Simulation summary

r2SCAN predicts that WPd5Cu4 (P4/mmm) has a ΔEf of -0.08 eV atom⁻¹. r2SCAN predicts that BeCdSSe (P3m1) has a ΔEf of -0.74 eV atom⁻¹. SevenNet-l3i5 (machine-learned potential) gives ilmenite-type ZnSnO3 a ΔEf of -1.51 eV atom⁻¹. HSE06 gives Zr8Ga4B3C (R-3m) (remark: doubtful: it includes the strain energy of another functional's geometry) a ΔEf of -0.63 eV atom⁻¹. PET-OMat-S (machine-learned potential) predicts that ZrNbCAs (P-3m1) has a ΔEf of -0.84 eV atom⁻¹. PBEsol predicts that ScHfZn2 (Fm-3m) has a ΔEf of -0.27 eV atom⁻¹. PBEsol predicts that MgCuInTe3 (Cm) has a ΔEf of -0.40 eV atom⁻¹. LDA predicts that Cs2Rb2KNaAs2 (P3m1) (remark: doubtful: it includes the strain energy of another functional's geometry) has a ΔEf of -0.45 eV atom⁻¹. r2SCAN predicts that ZrNb3N4 (P-6m2) has a ΔEf of -1.44 eV atom⁻¹. SevenNet-l3i5 (machine-learned potential) gives La3ZnAl3Si2 (P-62m) a ΔEf of -0.59 eV atom⁻¹. PBEsol predicts that In2GaAl3N6 (Pm) has a ΔEf of -0.77 eV atom⁻¹. PET-OMat-S (machine-learned potential) predicts that Mn8Co3NiAl4 (P-43m) has a ΔEf of -0.27 eV atom⁻¹. PBEsol predicts that Ag2Al (C2/c) has a ΔEf of -0.11 eV atom⁻¹. HSE06 gives BaWO4 (P21/m) a ΔEf of -2.60 eV atom⁻¹. Experiment gives BaWO4 (tetragonal, I41/a) a formation enthalpy of -1634 kJ/mol, or -2.823 eV/atom. PBEsol predicts that TiMoSi (P-62m) has a ΔEf of -0.63 eV atom⁻¹. r2SCAN gives a 2D form of CoTeBr (C2/m) (thickness 1 layer) (remark: doubtful: it includes the strain energy of another functional's geometry) a ΔEf of -0.36 eV atom⁻¹.